Simulation summary

hexagonal Ti2VC2Si in P-6m2, No. 187 was studied in MS-B86bl, where its ΔEf equals -0.77 eV atom⁻¹.
Within LDA, trigonal HfTi2S6 in P-31m, No. 162 (-1.5% biaxial strain in the (0001) plane) is found to have a mean atomic volume of 18.0 Å³/atom.
cubic ZrCo3B in Pm-3m, No. 221 (on the lattice of ZrRh3B) was studied in HSE06, where its lowest zone-center optical phonon frequency (negative if imaginary) equals 99.25 1/cm.
Within GGA-PBEsol, CrNiF6 in R-3 is found to have a ΔEf of -2.17 eV atom⁻¹.
Within N12, MgDyAlPb2 in P3m1 is found to have a mean atomic volume of 27.6 Å³/atom.
rhombohedral InGa3As2Sb2 in R3m, No. 160 (-1.5% biaxial strain in the (11-20) plane) was studied in GGA-PBEsol, where its strain energy equals 4.445 meV/atom and its average in-plane stress (tensile positive) equals -1.767 GPa.
rhombohedral ordered K0.5Li0.5F in R-3m, No. 166 was studied in RPA@r2SCAN, where its ΔEf equals -2.82 eV atom⁻¹.
Within GGA-PBEsol, orthorhombic Tl5P3S3 in Pmm2, No. 25 is found to have a ΔEf of 0.09 eV atom⁻¹.
Within r²SCAN, epsilon-Ti2N in P42/mnm, No. 136 is found to have a lattice constant a of 4.935 Å, a unit-cell edge length c of 3.023 Å, a volumetric mass density of 4.950 g cm⁻³, an average distance from each atom to its closest neighbor of 2.072 Å and an average nearest-neighbor distance around Ti (CN = 3) of 2.072 Å. In the lab, it shows a = 4.946, c = 3.03 Å (β, TiO2 type) and a density of 4.91 g/cm³ (X-ray density).
Within TASK, BaAg2SiSe2Te2 in C2 is found to have a hole effective mass (harmonic mean over directions) of 0.402 m_0.
Within GGA-PBEsol, monoclinic RbBe2F5 in C2, No. 5 (+4.5% shear strain between [010] and [100]) is found to have a lowest zone-center optical phonon frequency (negative if imaginary) of 47.07 1/cm, a one-third of the trace of the high-frequency dielectric tensor of 1.883 and a long-wavelength refractive index n∞ averaged over polarisation directions of 1.372. Measurements on unstrained RbBe2F5 (phase not stated) find a refractive index of 1.332 (mean index).
Within optB86b-vdW, monoclinic Ag2HgSnSTe3 in Cm, No. 8 is found to have a ΔEf of -0.11 eV atom⁻¹.
Within r²SCAN, tetragonal YScV2O8 in I-4, No. 82 (remark: doubtful) is found to have a hole effective mass (harmonic mean over directions) of 1.967 m_0.
Within PET-MAD-S 1.6 (machine-learned potential), orthorhombic Al5N2As3 in Imm2, No. 44 (on the lattice of Ga5N2As3) is found to have a lowest zone-center optical phonon frequency (negative if imaginary) of 101.7 1/cm.
Within SCAN, cubic LiTiRuP in F-43m, No. 216 is found to have a theoretical Eg (direct) of 1.919 eV.
tetragonal Hf4RuAl in I422, No. 97 was studied in PET-OMat-S (machine-learned potential) (remark: without LO-TO splitting), where its highest phonon wavenumber at q = 0 (without LO–TO splitting) equals 341 1/cm.
trigonal MoSn3S7Se in P3m1, No. 156 was studied in HSE06, where its theoretical VBM–CBM gap equals 0.00 eV.
Within HSE06+D3(BJ), monoclinic In2Si2TeS5 in Cm, No. 8 is found to have a ΔEf of -0.70 eV atom⁻¹.
monoclinic K2GeBr4 in C2/m, No. 12 was studied in B3PW91, where its theoretical Eg (direct) equals 3.802 eV.
ZnV2Ga4 in I4/mmm was studied in HSE06, where its theoretical VBM–CBM gap equals 0.00 eV.
tetragonal SnHg2ZnS4 in I-42m, No. 121 was studied in mBEEF, where its mean atomic volume equals 26.1 Å³/atom.
Mn2GaB6 in R-3m was studied in GGA-PBEsol, where its ΔEf equals 0.03 eV atom⁻¹.
Within WC, trigonal LaScNi2Ga2 in P-3m1, No. 164 is found to have a theoretical VBM–CBM gap of 0.00 eV.
cubic TiTaCr4 in F-43m, No. 216 (-1% biaxial strain in the (110) plane) was studied in MACE-MPA-0 (machine-learned potential) (remark: without LO-TO splitting), where its highest phonon wavenumber at q = 0 (without LO–TO splitting) equals 312 1/cm.
rhombohedral Ba2CoAl in R3m, No. 160 (on the lattice of Ba2CoGa) was studied in HSE06 (remark: without LO-TO splitting), where its highest phonon wavenumber at q = 0 (without LO–TO splitting) equals 248 1/cm.
Cu4Zr2Se3S3 in Cm was studied in PET-OMAD-S+D3(BJ) (machine-learned potential), where its ΔEf equals -0.83 eV atom⁻¹.
tetragonal ordered ZnSe0.8Te0.2 in I-4m2, No. 119 (-1% biaxial strain in the (100) plane) was studied in PET-OMAD-S+D3(BJ) (machine-learned potential) (remark: without LO-TO splitting), where its highest phonon wavenumber at q = 0 (without LO–TO splitting) equals 243 1/cm.
Within r2SCAN+D3(BJ)-ATM, RbCdYBr6 in P312 is found to have a lowest zone-center optical phonon frequency (negative if imaginary) of 27.58 1/cm, a one-third of the trace of the high-frequency dielectric tensor of 2.989, a long-wavelength refractive index n∞ averaged over polarisation directions of 1.729 and a Δn (ne − no) of -0.106.
Within PET-MAD-S 1.6 (machine-learned potential), rhombohedral LaAuGa2 in R-3m, No. 166 (-1.5% biaxial strain in the (0001) plane) is found to have a lowest zone-center optical phonon frequency (negative if imaginary) of 77.59 1/cm.
Within r²SCAN, tetragonal CdAs2 in I4122, No. 98 (+1.6% uniaxial strain along [001], other dimensions held) is found to have a strain energy of 1.804 meV/atom and a σ (uniaxial, tension positive) of 1.402 GPa.
Within LDA, tetragonal ZrIn2Ga in I4/mmm, No. 139 (at 0.5 GPa) is found to have a density of states within about 0.2 eV of the Fermi energy of 0.290 states/eV per atom and a mean Fermi speed of 7.383 10⁵ m/s.
cubic Na2CdZnF6 in Fm-3m, No. 225 was studied in G0W0+BSE, where its RI at 589 nm (incl. excitons) equals 1.478.